Simulation summary

Task: estimate the hybrid DFT (HSE06) result for substitutional hafnium on the aluminum site adjacent to a vacancy on the aluminum sublattice (Hf<sub>Al</sub>–V<sub>Al</sub>) in theta-aluminum oxide (charge +1, spin 3/2, on the Al site with 4 O at a mean 1.77 Å and the Al site with 4 O at a mean 1.77 Å, about Cs symmetry) (remark: the ground state is unsure).
Answer: spin population summed over all Al atoms -0.04 electrons, spin population summed over all Hf atoms -0.01 electrons and spin population summed over all O atoms 3.04 electrons

Task: estimate the r²SCAN on HSE06 geometries result for substitutional silicon on the aluminum site adjacent to substitutional titanium on the aluminum site (Si<sub>Al</sub>–Ti<sub>Al</sub>) in wurtzite aluminum nitride (P6<sub>3</sub>mc, #186) (charge +1, spin 1/2, about C1 symmetry).
Answer: spin population summed over all Al atoms 0.05 electrons, spin population summed over all N atoms 0.09 electrons, spin population summed over all Si atoms 0.01 electrons and spin population summed over all Ti atoms 0.85 electrons